crystal	symmetry	system	functional	remark	ΔEf [eV]
In₄Ga₂AlAs₇	#8	point defect Va_Ga (q = 0) (site 1 of 2), 42-atom supercell, referenced to the pure elements	GGA-PBEsol	-	2.81
Ti₇Nb₃Ga₃Sb₃	#189	point defect Va_Ti (q = 0) (8-fold site), 32-atom supercell, referenced to the pure elements	PET-MAD-S 1.6 (machine-learned potential)	-	1.59
La₃Rh₉P₂	#164	point defect Va_La (q = 0) (site 2 of 2), 28-atom supercell, referenced to the pure elements	PET-OMat-S (machine-learned potential)	-	5.43
Li₂SnF₆	#136	point defect Li_Sn (q = 0), 36-atom supercell, referenced to the pure elements	BLYP	doubtful: it includes the strain energy of another functional's geometry	7.25
Ra2MnF6	P-3m1	neutral H interstitial, 27-atom cell, from the pure elements	GGA-PBEsol	-	2.64
MgZr₄InC₂	#187	point defect Mg_Zr (q = 0) (site 2 of 2), 32-atom supercell, referenced to the pure elements	HSE	doubtful: it includes the strain energy of another functional's geometry	1.99
SrIrIn2Ga2	Pmma	neutral Ir vacancy, 24-atom cell, from the pure elements	SOGGA	doubtful: it includes the strain energy of another functional's geometry	1.87
CaF₂	#189	point defect Va_F (q = 0) (4-fold site), in the calcium-rich limit, using a cell of 54 atoms	GGA-PBEsol	-	0.79